Relaxed structures from a DFT study of Se on As's site at the Ga core of the 30° Shockley partial in GaAs (F-43m)

They can include metastable forms and reference structures, such as a clean host or a free molecule. Learned potentials proposed many of the starting structures, and made any amorphous part.

The defect in the perfect supercell (As287Ga288Se, charge -1), relaxed in r2SCAN:
576
Lattice="20.8284 -19.6372 0 20.8284 19.6372 0 0 0 16.0337" pbc="T T T"
As 20.832 -17.18 0
Ga 23.146 -16.363 0.002
As 16.202 -13.906 -0.002
As 23.145 -13.909 -0.001
Ga 18.516 -13.088 0
Ga 25.458 -13.092 0.001
As 11.572 -10.635 -0.001
As 25.457 -10.638 -0.001
Ga 13.886 -9.816 0
Ga 20.828 -9.817 -0.001
Ga 27.769 -9.823 0.002
As 13.887 -7.363 -0.001
As 27.768 -7.367 -0.001
Ga 30.079 -6.557 0.013
Ga 9.258 -6.545 0.001
Ga 16.2 -6.544 0
Ga 23.141 -6.545 -0.001
As 9.258 -4.091 0
As 16.2 -4.091 -0.001
As 37.034 -4.099 0.016
Ga 4.63 -3.272 0.002
Ga 11.572 -3.273 0.001
Ga 18.514 -3.272 0
Ga 25.451 -3.269 0
As 4.63 -0.818 0
As 11.572 -0.819 0
As 18.514 -0.818 -0.001
As 39.347 -0.814 0.002
Ga 0.007 0.004 0.002
Ga 6.944 0 0.001
Ga 13.885 -0.001 0.001
Ga 20.826 0.001 0
Ga 27.762 0.007 0.002
Ga 34.723 0.013 0.013
As 6.944 2.454 0
As 13.886 2.454 0
As 20.828 2.455 0
As 34.716 2.462 -0.001
Ga 9.257 3.271 0.002
Ga 16.198 3.272 0.001
Ga 23.14 3.275 0.001
Ga 30.081 3.279 0
Ga 37.032 3.279 0.002
As 9.257 5.725 0
As 16.2 5.727 0.001
As 23.143 5.729 0
Ga 11.57 6.54 0.002
Ga 18.514 6.544 0.002
Ga 25.456 6.548 0.001
Ga 32.399 6.549 -0.001
As 11.57 8.997 0.002
As 18.516 8.999 0.002
As 25.458 9.001 0.001
Ga 13.884 9.806 0.005
Ga 20.83 9.818 0.002
Ga 27.772 9.82 0.001
As 13.896 12.272 0.016
As 20.832 12.273 0.002
As 27.773 12.274 0
Ga 16.215 13.082 0
Ga 23.146 13.093 0.002
As 23.144 15.547 0.002
Ga 18.527 16.372 0.005
Ga 32.345 -3.232 0.095
Ga 19.675 -16.36 2.005
As 19.673 -13.907 2.003
As 26.615 -13.911 2.004
Ga 15.044 -13.087 2.004
Ga 21.987 -13.09 2.004
As 15.044 -10.635 2.002
As 21.986 -10.636 2.002
As 28.927 -10.64 2.005
Ga 10.414 -9.817 2.004
Ga 17.358 -9.816 2.004
Ga 24.299 -9.819 2.004
As 10.415 -7.363 2.004
As 17.358 -7.363 2.002
As 24.298 -7.364 2.002
As 31.239 -7.371 2.01
Ga 33.547 -6.556 2.016
Ga 12.729 -6.545 2.004
Ga 19.671 -6.544 2.004
Ga 26.61 -6.546 2.006
As 5.786 -4.091 2.005
As 12.729 -4.091 2.004
As 19.672 -4.09 2.003
As 26.612 -4.092 2
As 33.57 -4.099 2.013
Ga 8.1 -3.273 2.006
Ga 15.042 -3.273 2.004
Ga 21.984 -3.271 2.004
Ga 28.921 -3.267 2.011
Ga 35.879 -3.258 2.016
As 1.161 -0.817 2.005
As 8.101 -0.819 2.004
As 15.043 -0.819 2.004
As 21.984 -0.817 2.003
As 28.926 -0.815 2.001
As 35.878 -0.81 2.01
Ga 3.475 0.001 2.006
Ga 10.414 -0.001 2.006
Ga 17.355 0.001 2.005
Ga 24.296 0.003 2.005
Ga 31.235 0.007 2.012
Ga 38.195 0.009 2.008
As 3.474 2.455 2.004
As 10.415 2.453 2.004
As 17.356 2.455 2.004
As 24.299 2.456 2.003
As 31.244 2.459 2
As 38.189 2.46 2.004
Ga 5.787 3.272 2.006
Ga 12.728 3.27 2.006
Ga 19.669 3.273 2.005
Ga 26.61 3.277 2.005
Ga 33.557 3.279 2.006
As 12.729 5.725 2.005
As 19.671 5.727 2.005
As 26.614 5.73 2.004
As 33.558 5.731 2.002
Ga 8.099 6.542 2.006
Ga 15.042 6.543 2.007
Ga 21.984 6.547 2.006
Ga 28.927 6.548 2.004
As 15.045 8.999 2.008
As 21.986 9.001 2.006
As 28.929 9.001 2.004
Ga 10.411 9.809 2.009
Ga 17.359 9.815 2.008
Ga 24.3 9.82 2.006
As 17.361 12.272 2.009
As 24.301 12.274 2.005
Ga 19.676 13.092 2.008
Ga 26.615 13.093 2.006
As 19.675 15.546 2.008
Ga 21.99 16.367 2.008
As 20.831 -17.18 4.008
Ga 23.145 -16.363 4.009
As 16.202 -13.906 4.007
As 23.144 -13.909 4.008
Ga 18.516 -13.088 4.009
Ga 25.457 -13.092 4.009
As 11.572 -10.635 4.007
As 18.515 -10.635 4.007
As 25.456 -10.638 4.007
Ga 13.886 -9.816 4.008
Ga 20.829 -9.817 4.008
Ga 27.768 -9.821 4.01
As 13.886 -7.363 4.007
As 20.829 -7.363 4.007
As 27.768 -7.366 4.008
Ga 9.257 -6.545 4.009
Ga 16.2 -6.545 4.008
Ga 23.141 -6.545 4.008
Ga 30.078 -6.547 4.013
As 9.258 -4.091 4.009
As 16.2 -4.091 4.007
As 23.143 -4.091 4.006
As 30.084 -4.092 4.008
As 37.031 -4.09 4.012
Ga 4.631 -3.272 4.011
Ga 11.571 -3.273 4.009
Ga 18.512 -3.272 4.008
Ga 25.455 -3.27 4.008
Ga 32.392 -3.266 4.017
As 4.631 -0.818 4.009
As 11.572 -0.819 4.008
As 18.513 -0.818 4.008
As 25.456 -0.817 4.007
As 32.401 -0.814 4.008
As 39.347 -0.815 4.01
Ga 0.005 0.004 4.011
Ga 6.945 0 4.01
Ga 13.885 -0.001 4.009
Ga 20.825 0.001 4.008
Ga 27.766 0.005 4.009
Ga 34.714 0.009 4.014
As 6.944 2.454 4.009
As 13.886 2.453 4.009
As 20.827 2.455 4.008
As 27.77 2.457 4.007
As 34.716 2.46 4.008
Ga 9.258 3.271 4.01
Ga 16.199 3.272 4.011
Ga 23.139 3.275 4.009
Ga 30.083 3.276 4.008
Ga 37.031 3.279 4.01
As 9.257 5.725 4.009
As 16.201 5.727 4.01
As 23.142 5.729 4.008
As 30.086 5.729 4.007
Ga 11.57 6.541 4.011
Ga 18.514 6.545 4.011
Ga 25.455 6.548 4.009
Ga 32.399 6.549 4.008
As 11.571 8.997 4.011
As 18.516 9 4.011
As 25.457 9.002 4.009
Ga 13.884 9.815 4.012
Ga 20.829 9.819 4.012
Ga 27.77 9.82 4.009
As 13.887 12.271 4.012
As 20.831 12.273 4.011
As 27.772 12.274 4.008
Ga 16.2 13.092 4.011
Ga 23.145 13.093 4.011
As 23.145 15.546 4.01
Ga 18.518 16.369 4.012
Ga 19.675 -16.36 6.014
As 19.673 -13.908 6.012
As 26.614 -13.911 6.012
Ga 15.043 -13.088 6.012
Ga 21.987 -13.09 6.013
As 15.043 -10.635 6.011
As 21.986 -10.636 6.011
As 28.927 -10.639 6.012
Ga 10.414 -9.816 6.013
Ga 17.357 -9.816 6.012
Ga 24.299 -9.818 6.013
As 10.415 -7.363 6.012
As 17.357 -7.363 6.011
As 24.298 -7.364 6.011
As 31.241 -7.367 6.012
Ga 12.729 -6.544 6.013
Ga 19.67 -6.544 6.012
Ga 26.609 -6.545 6.012
Ga 33.552 -6.546 6.015
As 5.787 -4.091 6.014
As 12.729 -4.091 6.012
As 19.671 -4.091 6.01
As 26.613 -4.091 6.011
As 33.559 -4.091 6.014
Ga 8.101 -3.273 6.015
Ga 15.043 -3.272 6.013
Ga 21.983 -3.271 6.011
Ga 28.922 -3.268 6.012
Ga 35.871 -3.266 6.015
As 1.16 -0.817 6.013
As 8.101 -0.819 6.013
As 15.043 -0.819 6.012
As 21.984 -0.818 6.011
As 28.927 -0.816 6.01
As 35.874 -0.814 6.012
Ga 3.474 0.001 6.014
Ga 10.415 -0.001 6.014
Ga 17.356 0.001 6.014
Ga 24.296 0.003 6.012
Ga 31.237 0.006 6.012
Ga 38.189 0.007 6.014
As 3.473 2.455 6.012
As 10.415 2.453 6.013
As 17.357 2.455 6.013
As 24.298 2.456 6.011
As 31.243 2.458 6.011
As 38.188 2.459 6.012
Ga 5.787 3.272 6.014
Ga 12.728 3.27 6.014
Ga 19.67 3.274 6.014
Ga 26.61 3.276 6.012
Ga 33.556 3.279 6.012
As 12.729 5.725 6.013
As 19.672 5.728 6.013
As 26.613 5.729 6.011
As 33.558 5.731 6.011
Ga 8.099 6.543 6.014
Ga 15.042 6.544 6.015
Ga 21.985 6.547 6.015
Ga 28.927 6.549 6.012
As 15.043 8.999 6.014
As 21.987 9.001 6.014
As 28.929 9.002 6.011
Ga 10.41 9.815 6.014
Ga 17.356 9.818 6.015
Ga 24.3 9.82 6.015
As 17.358 12.274 6.014
As 24.301 12.274 6.014
Ga 19.673 13.093 6.015
Ga 26.616 13.092 6.014
As 19.673 15.547 6.014
Ga 21.988 16.367 6.015
As 20.831 -17.18 8.016
Ga 23.145 -16.363 8.018
As 16.201 -13.906 8.015
As 23.144 -13.909 8.016
Ga 18.515 -13.088 8.016
Ga 25.457 -13.092 8.017
As 11.572 -10.635 8.015
As 18.514 -10.635 8.015
As 25.456 -10.638 8.016
Ga 13.886 -9.816 8.017
Ga 20.828 -9.817 8.016
Ga 27.768 -9.821 8.016
As 13.887 -7.363 8.015
As 20.827 -7.363 8.015
As 27.768 -7.366 8.014
Ga 9.258 -6.545 8.017
Ga 16.2 -6.544 8.017
Ga 23.14 -6.545 8.015
Ga 30.078 -6.546 8.012
As 9.259 -4.091 8.017
As 16.201 -4.091 8.016
As 23.141 -4.091 8.014
As 30.083 -4.091 8.014
As 37.031 -4.09 8.015
Ga 4.629 -3.272 8.019
Ga 11.572 -3.273 8.018
Ga 18.514 -3.272 8.017
Ga 25.452 -3.27 8.015
Ga 32.39 -3.264 8.012
As 4.63 -0.818 8.017
As 11.572 -0.819 8.017
As 18.514 -0.818 8.016
As 25.454 -0.817 8.014
As 32.4 -0.814 8.015
As 39.347 -0.815 8.016
Ga 0.005 0.004 8.018
Ga 6.944 0 8.018
Ga 13.886 -0.001 8.018
Ga 20.826 0.001 8.016
Ga 27.765 0.005 8.013
Ga 34.713 0.01 8.011
As 6.944 2.454 8.017
As 13.886 2.454 8.017
As 20.828 2.455 8.016
As 27.77 2.458 8.014
As 34.715 2.461 8.014
Ga 9.257 3.271 8.018
Ga 16.198 3.273 8.018
Ga 23.14 3.275 8.017
Ga 30.081 3.278 8.015
Ga 37.03 3.279 8.016
As 9.257 5.725 8.017
As 16.199 5.728 8.018
As 23.143 5.728 8.017
As 30.086 5.73 8.015
Ga 11.57 6.542 8.018
Ga 18.513 6.546 8.018
Ga 25.456 6.548 8.017
Ga 32.399 6.55 8.016
As 11.571 8.997 8.016
As 18.514 9.001 8.018
As 25.458 9.001 8.017
Ga 13.883 9.815 8.019
Ga 20.828 9.819 8.019
Ga 27.772 9.82 8.017
As 13.887 12.272 8.015
As 20.829 12.274 8.018
As 27.773 12.273 8.017
Ga 16.2 13.092 8.019
Ga 23.144 13.093 8.019
As 23.142 15.547 8.018
Ga 18.518 16.369 8.019
Ga 19.675 -16.36 10.021
As 19.672 -13.908 10.019
As 26.614 -13.911 10.021
Ga 15.044 -13.087 10.02
Ga 21.986 -13.09 10.021
As 15.044 -10.634 10.019
As 21.985 -10.636 10.019
As 28.926 -10.64 10.019
Ga 10.415 -9.817 10.021
Ga 17.358 -9.816 10.021
Ga 24.297 -9.819 10.02
As 10.416 -7.363 10.021
As 17.358 -7.363 10.02
As 24.297 -7.365 10.018
As 31.238 -7.37 10.013
Ga 33.546 -6.554 10.013
Ga 12.729 -6.545 10.021
Ga 19.671 -6.544 10.021
Ga 26.608 -6.546 10.018
As 5.787 -4.091 10.021
As 12.73 -4.091 10.021
As 19.672 -4.091 10.02
As 26.61 -4.092 10.018
As 33.568 -4.098 10.011
Ga 8.101 -3.273 10.022
Ga 15.043 -3.273 10.021
Ga 21.984 -3.271 10.02
Ga 28.918 -3.266 10.012
Ga 35.876 -3.257 10.013
As 1.16 -0.817 10.022
As 8.101 -0.819 10.021
As 15.043 -0.819 10.021
As 21.984 -0.817 10.019
As 28.925 -0.815 10.018
As 35.877 -0.809 10.013
Ga 3.475 0.001 10.023
Ga 10.415 -0.001 10.022
Ga 17.356 0 10.021
Ga 24.295 0.003 10.019
Ga 31.233 0.01 10.012
Ga 38.194 0.009 10.019
As 3.473 2.455 10.021
As 10.414 2.453 10.021
As 17.356 2.455 10.021
As 24.299 2.456 10.02
As 31.243 2.461 10.019
As 38.188 2.46 10.019
Ga 5.787 3.272 10.022
Ga 12.728 3.271 10.023
Ga 19.669 3.273 10.021
Ga 26.61 3.277 10.019
Ga 33.556 3.28 10.018
As 12.728 5.726 10.021
As 19.671 5.727 10.021
As 26.614 5.73 10.02
As 33.558 5.732 10.019
Ga 8.099 6.542 10.022
Ga 15.041 6.544 10.024
Ga 21.984 6.547 10.021
Ga 28.927 6.549 10.02
As 15.042 9.002 10.024
As 21.986 9.001 10.021
As 28.93 9.001 10.02
Ga 10.41 9.81 10.02
Ga 17.358 9.816 10.024
Ga 24.3 9.82 10.022
As 17.36 12.273 10.02
As 24.301 12.274 10.021
Ga 19.675 13.093 10.024
Ga 26.615 13.093 10.022
As 19.672 15.547 10.024
Ga 21.988 16.367 10.025
Ga 32.345 -3.233 11.941
As 20.83 -17.18 12.025
Ga 23.145 -16.363 12.026
As 16.202 -13.906 12.023
As 23.143 -13.909 12.024
Ga 18.516 -13.088 12.025
Ga 25.457 -13.092 12.025
As 11.573 -10.635 12.024
As 18.516 -10.635 12.024
As 25.455 -10.638 12.023
Ga 13.886 -9.816 12.025
Ga 20.829 -9.817 12.025
Ga 27.768 -9.822 12.024
As 13.887 -7.363 12.024
As 20.829 -7.363 12.024
As 27.766 -7.366 12.022
Ga 30.077 -6.556 12.011
Ga 9.258 -6.545 12.026
Ga 16.2 -6.544 12.025
Ga 23.141 -6.545 12.024
As 9.258 -4.091 12.025
As 16.2 -4.091 12.024
As 23.142 -4.091 12.023
As 30.069 -4.099 12.027
As 37.03 -4.097 12.012
Ga 4.631 -3.272 12.028
Ga 11.572 -3.273 12.026
Ga 18.513 -3.272 12.024
Ga 25.452 -3.269 12.023
As 4.631 -0.818 12.026
As 11.572 -0.819 12.025
As 18.513 -0.818 12.024
As 25.453 -0.816 12.023
As 32.404 -0.798 12.027
As 39.345 -0.814 12.025
Ga 0.006 0.004 12.027
Ga 6.945 0 12.027
Ga 13.886 -0.001 12.026
Ga 20.826 0.001 12.024
Ga 27.762 0.008 12.02
Ga 34.722 0.013 12.012
As 6.944 2.454 12.026
As 13.886 2.454 12.025
As 20.827 2.455 12.024
As 27.769 2.459 12.023
As 34.716 2.462 12.023
Ga 9.257 3.271 12.027
Ga 16.199 3.271 12.027
Ga 23.14 3.275 12.025
Ga 30.081 3.279 12.023
Ga 37.032 3.28 12.024
As 9.257 5.726 12.025
As 16.201 5.727 12.026
As 23.142 5.729 12.025
As 30.086 5.73 12.024
Ga 11.57 6.54 12.027
Ga 18.515 6.544 12.027
Ga 25.455 6.548 12.025
Ga 32.4 6.549 12.024
As 11.569 8.998 12.025
As 18.517 8.999 12.026
As 25.457 9.002 12.025
Ga 13.882 9.809 12.031
Ga 20.831 9.818 12.028
Ga 27.771 9.82 12.025
As 13.893 12.275 12.012
As 20.832 12.273 12.026
As 27.772 12.274 12.025
Ga 16.213 13.084 12.031
Ga 23.147 13.093 12.027
As 23.145 15.546 12.027
Ga 18.523 16.372 12.031
Ga 19.676 -16.36 14.031
As 19.674 -13.907 14.028
As 26.614 -13.911 14.028
Ga 15.044 -13.088 14.029
Ga 21.988 -13.089 14.03
As 15.044 -10.635 14.028
As 21.987 -10.636 14.028
As 28.925 -10.639 14.028
Ga 10.414 -9.817 14.029
Ga 17.357 -9.817 14.029
Ga 24.3 -9.818 14.03
As 10.415 -7.363 14.029
As 17.358 -7.363 14.028
As 24.3 -7.364 14.028
As 31.224 -7.365 14.027
Ga 33.554 -6.649 14.035
Ga 12.729 -6.544 14.03
Ga 19.671 -6.544 14.028
Ga 26.611 -6.545 14.029
As 5.788 -4.091 14.031
As 12.729 -4.091 14.029
As 19.67 -4.091 14.028
As 26.61 -4.091 14.027
Se 33.556 -4.088 14.031
Ga 8.101 -3.273 14.031
Ga 15.043 -3.272 14.03
Ga 21.983 -3.271 14.028
Ga 28.913 -3.258 14.027
Ga 35.971 -3.232 14.035
As 1.16 -0.817 14.03
As 8.101 -0.819 14.03
As 15.043 -0.818 14.029
As 21.984 -0.817 14.028
As 28.92 -0.81 14.026
As 35.868 -0.798 14.028
Ga 3.475 0.002 14.031
Ga 10.415 -0.001 14.03
Ga 17.356 0 14.03
Ga 24.295 0.004 14.028
Ga 31.226 0.012 14.028
Ga 38.199 0.01 14.032
As 3.473 2.455 14.029
As 10.415 2.453 14.03
As 17.357 2.454 14.03
As 24.297 2.457 14.028
As 31.242 2.461 14.027
As 38.188 2.461 14.028
Ga 5.786 3.272 14.031
Ga 12.728 3.27 14.031
Ga 19.67 3.273 14.03
Ga 26.609 3.277 14.028
Ga 33.557 3.278 14.029
As 12.729 5.725 14.03
As 19.672 5.727 14.03
As 26.613 5.73 14.028
As 33.558 5.73 14.028
Ga 8.099 6.542 14.031
Ga 15.042 6.541 14.031
Ga 21.985 6.546 14.031
Ga 28.927 6.549 14.029
As 15.044 8.999 14.032
As 21.987 9 14.031
As 28.929 9.002 14.028
Ga 10.411 9.806 14.032
Ga 17.36 9.811 14.032
Ga 24.301 9.82 14.031
As 17.366 12.268 14.03
As 24.302 12.274 14.031
Ga 19.681 13.092 14.032
Ga 26.616 13.092 14.031
As 19.674 15.546 14.031
Ga 21.991 16.367 14.032
As 18.515 -10.635 16.032
As 20.828 -7.363 16.032
As 23.141 -4.091 16.031
As 30.072 -4.099 16.025
As 25.453 -0.816 16.032
As 32.404 -0.8 16.025
As 27.769 2.459 16.032
As 30.086 5.731 16.032
